Simulation summary

| Formula | Space group | Functional | Compression modulus [GPa] |
|---|---|---|---|
| Y3ONS2 | C2/m | r²SCAN | 90 |